Sc2NiSi (Amm2)
functional: r²SCAN+rVV10
width of the spectral range with hyperbolic behavior: 0.33 eV
chroma C*: 6
CIELAB lightness: 77
CIELAB a*: 3
b*: 5
lowest principal plasma energy: 1.38 eV

KPt2Ge2 (I4/mmm)
functional: r2SCAN
net spin moment: 0.00 μB per atom

FeCo3 (Fm-3m)
functional: r2SCAN
modulus of rigidity: 103 GPa
Young's modulus: 264 GPa

ordered AlSb0.5As0.5 (I-42d)
functional: r²SCAN+rVV10
phonon thermal conductivity κ_ph in the direction where it is highest, from the Boltzmann equation with r2SCAN at 300 K: 42.50 W/m-K